{"compound": "TiCu2Al", "space_group": "Fm-3m", "system": "Ni substituting for Al, 1 in 8", "method": "DFT-PBEsol", "ΔE_sub [eV]": 0.66}
{"compound": "ReMoS3Se", "space_group": "P2/m", "method": "r2SCAN+D3(BJ)", "V/N [Å³ per atom]": 18.4}